ωB97X-D3(BJ) predicts that gaseous 1,3-C4F6⁻ (doublet, anion of: hexafluoro-1,3-butadiene) has a minimum C-F bond length of 1.353 Å, a maximum C–F bond length of 1.386 Å, a shortest C–C bond length of 1.380 Å and a longest C–C bond distance of 1.392 Å.
B3LYP-D4/C-PCM gives the second transition state in the aqueous cleavage of the Si-O bond of Si(CH3)3-OSiH3 (a cluster model of a low-k organosilicate) by NH2OH (by its O) (3 further explicit waters, etchant at 1 mol/L, associative path; at this point: Si-O breaks) a Si(central)–O(leaving) bond length of 2.620 Å and a modulus of the imaginary frequency ωi of 75 1/cm.
harmonic transition-state theory on RPBE//rev-vdW-DF2 gives the reaction SiICH3* → CH3* + SiI* on Si-terminated NbSi2(10-12) (remark: a pose with a barely broken bond is lower; the surface itself rearranges) a log10(k_rev/s⁻¹) at 300 °C, per site at unit coverages of -1.0.
LAK on r2SCAN geometries gives an O atom (bonded to 4 Zn; 3.16 Å from the defect) at an O vacancy holding one H (charge +1; as H on metal; the missing O was bonded to 1 Ga and 2 Zn; nearest metals Ga at 1.7 Å, Zn at 1.9 Å, Zn at 2.9 Å, Ga at 3.4 Å and Zn at 3.4 Å) in amorphous In-Ga-Zn oxide (In:Ga:Zn = 1:1:4) (remark: such values missed their lab check; a learned potential made the glass) an oxygen-17 quadrupolar coupling C_Q of 1.48 MHz.